Calculated properties

monoclinic IrTe2 (C2/m), Al substituting for Ir, +0.75% equibiaxial strain parallel to (11-20), Al doping level 12.5% by optB88-vdW => mean density of states in a window of roughly ±0.4 eV centred on EF 0.546 states/eV per atom
monoclinic ordered Cd0.75Hg0.25Te (Cm) by DFT-PBEsol => lattice constant a 17.02 angstrom, cell parameter along the b axis 4.594 angstrom, lattice constant c 7.942 angstrom, crystal density 6.336 g cm⁻³, average nearest-neighbor distance 2.812 angstrom, β (conventional cell) 117.8 deg
VO2(R), (100) surface plane, t_film = 9.2 Å by DFT-PBE => average nearest-neighbor distance 1.840 angstrom, geometric slab thickness excluding atomic radii 8.838 angstrom, shortest nearest-neighbor distance 1.754 angstrom
rhombohedral B2NP (R3m), (11-20) surface plane, t_film = 8.7 Å by DFT (LDA) (remark: doubtful: it includes the strain energy of another functional's geometry) => E_surf 0.80 J m⁻²
orthorhombic In5P2As2Sb (Imm2), (100) surface plane, t_film = 8.7 Å by MACE-MPA-0+D3(BJ) (machine-learned potential) => E_surf 0.64 J m⁻²
2H-CuGaO2, (11-20) surface plane, t_film = 4.5 Å by PBE+U (remark: doubtful: it includes the strain energy of another functional's geometry) => E_surf 1.06 J m⁻²
tetragonal K2MgNiF6 (P4/mmm) by r2SCAN0 => computed electronic band gap 7.89 eV
monoclinic InGaAlAs3 (Pm) by rSCAN (remark: doubtful: it includes the strain energy of another functional's geometry) => heat of formation -0.48 eV/atom
Th2Al, thin film exposing the (101) face, thickness ≈ 11 Å, Sc substituted for the outermost Th by r2SCAN+SOC => mean density of states in a window of roughly ±0.2 eV centred on EF 1.075 states/eV per atom
trigonal HfZrCrN3 (P3m1), neutral missing Cr atom, 24-atom cell, chemical potentials of the pure elements by DFT-PBE => ΔEf 0.38 eV
AuCuSnBi (Pmm2) by PET-OMat-S (machine-learned potential) => bulk modulus 71 GPa
orthorhombic VNbS4 (Cmmm), (100) surface plane, t_film = 8.2 Å by DFT-PBE => computed electronic band gap 0.00 eV